We ran ωB97M-V//ωB97X-D3(BJ) on the gas-phase ion-pair formation e⁻ + Me2S2 → SMe⁺ + SMe⁻ + e⁻ (parent molecule: dimethyl disulfide) (remark: not checked against measurements) and found that its E_th (thermochemical, 0 K) is 10.13 eV.
When the gas-phase dissociative ionization e⁻ + ZnHEt → ZnH + C2H5⁺ + 2 e⁻ is calculated with r2SCAN-D4//ωB97X-D3(BJ) (remark: not checked against measurements), the E_th (thermochemical, 0 K) is 10.90 eV.
We ran r2SCAN-D4//ωB97X-D3(BJ) on the gas-phase dissociative electron attachment e⁻ + n-C3F7OCH3 → n-C3F7 + OCH3⁻ (parent molecule: heptafluoropropyl methyl ether) (remark: not checked against measurements) and found that its E_th (thermochemical, 0 K) is 2.52 eV.
When the gas-phase dissociative ionization e⁻ + AlCl2(OH2) → AlCl2⁺ + H2O + 2 e⁻ is calculated with ωB97M-V//ωB97X-D3(BJ) (remark: not checked against measurements), the E_th (thermochemical, 0 K) is 8.53 eV.
We ran CCSD(T)//ωB97X-D3(BJ) on the gas-phase dissociative ionization e⁻ + As(SiMe3)Cl2 → As(SiMe3)Cl + Cl⁺ + 2 e⁻ (remark: not checked against measurements) and found that its E_th (thermochemical, 0 K) is 16.10 eV.
We ran PBE0-D3(BJ)//ωB97X-D3(BJ) on the gas-phase electron-impact dissociative ionization e + WH2F3 → WHF3⁺ + H + 2e (remark: not checked against measurements) and found that its E_th (thermochemical, 0 K) is 10.71 eV.
We ran r2SCAN-D4//ωB97X-D3(BJ) on the gas-phase dissociative ionization e⁻ + IrCp(C2H4)(CO) → Ir(C2H4)(CO) + Cp⁺ + 2 e⁻ (remark: not checked against measurements) and found that its E_th (thermochemical, 0 K) is 12.25 eV.
We ran ωB97M-V//ωB97X-D3(BJ) on the gas-phase dissociative electron attachment e⁻ + GeCp2 → GeCp⁻ (rearranged) + Cp (remark: not checked against measurements) and found that its E_th (thermochemical, 0 K) is 2.17 eV.
We ran PBE0-D3(BJ)//ωB97X-D3(BJ) on the gas-phase dissociative electron attachment e⁻ + PMe2(NHMe) → PMe(NHMe)⁻ + CH3 (remark: not checked against measurements) and found that its E_th (thermochemical, 0 K) is 2.55 eV.
We ran r2SCAN-D4//ωB97X-D3(BJ) on the gas-phase dissociative electron attachment e⁻ + SiF3(NHtBu) → SiF2(NHtBu)⁻ + F (remark: not checked against measurements) and found that its E_th (thermochemical, 0 K) is 5.34 eV.
We ran PBE0-D3(BJ)//ωB97X-D3(BJ) on the gas-phase electron-impact dissociative ionization e + SO2(OH) → SO(OH)⁺ + O + 2e (remark: not checked against measurements) and found that its E_th (thermochemical, 0 K) is 12.73 eV.
When the gas-phase dissociative ionization e⁻ + WCp(CO)(NO) → W(CO)(NO) + Cp⁺ + 2 e⁻ is calculated with r2SCAN-D4//ωB97X-D3(BJ) (remark: not checked against measurements; the double hybrid and the other functionals disagree; a ground state's spin is unsure), the E_th (thermochemical, 0 K) is 13.05 eV.